First-principles data

intermetallic ZrPd2Au (I4/mmm), external pressure of 10 GPa
functional: EAM (force field)
lowest Γ-point phonon frequency excluding acoustic modes (imaginary reported as negative): 105.4 1/cm